- L10 VIr: MS-PBEl DOS within ~0.4 eV of EF 1.021 states/eV per atom
- triclinic La3PtSi3 (P-1), Kr_i^× defect, 28-atom cell: DFT-r2SCAN DOS within ~0.4 eV of EF 0.548 states/eV per atom
- orthorhombic ZrTiTa2Si8 (Amm2), V_Si^× defect (next to 4 Si, 2 Ta and 2 Ti), 36-atom cell: DFT-HSE06 DOS within ~0.4 eV of EF 0.277 states/eV per atom
- MgIrZn2O6 (R3), neutral Zn-on-Ir antisite, 40-atom cell: r2SCAN+SOC DOS within ~0.4 eV of EF 0.436 states/eV per atom
- MnRh2TeO8 (P2/m), neutral O vacancy (next to 2 Rh and 1 Te), 24-atom cell: DFT-r2SCAN DOS within ~0.4 eV of EF 0.329 states/eV per atom, spin polarization around the Fermi energy 13.08 %, cell spin magnetic moment 6.057 μ_B, maximum atom-resolved spin moment 2.699 μ_B
- full-Heusler FeCo2Ga, Cr_Fe defect, 25% Cr: DFT (LDA) DOS within ~0.4 eV of EF 0.747 states/eV per atom, spin polarization around the Fermi energy 12.02 %, cell spin magnetic moment 17.94 μ_B, maximum atom-resolved spin moment 2.691 μ_B
- rhombohedral In7N2P2Sb3 (R3m): DFT-HSE06 DOS within ~0.4 eV of EF 0.096 states/eV per atom
- orthorhombic La3Cu4P4 (Immm), V_La^× defect (14-fold site), 33-atom cell: HISS DOS within ~0.4 eV of EF 0.207 states/eV per atom
- orthorhombic TiAuZnGa (Pmmm), Mg_Zn defect, 1 in 8: BEEF-vdW DOS within ~0.4 eV of EF 0.634 states/eV per atom
- trigonal TiTa3W2N6 (P3m1): LDA (VWN) DOS within ~0.4 eV of EF 0.376 states/eV per atom, maximum atom-resolved spin moment 0.000 μ_B
- orthorhombic PdCuSn4 (Fmmm), Ag_Cu defect, 1 in 4: DFT-PBEsol DOS within ~0.4 eV of EF 0.415 states/eV per atom
- V4W5 (I4/mmm): DFT-HSE06 DOS within ~0.4 eV of EF 0.689 states/eV per atom